First-principles data

compound  space group  functional  low-frequency dielectric constant
NaOCN  R3m  DFT-r2SCAN  4.1
Ba2Sc2O5  Ima2  DFT-r2SCAN  18.3
β-ZrMo2O8  -  DFT-r2SCAN  13.6
Sr6MnIn(BO3)6  P-1  r²SCAN+U and HSE06  10.0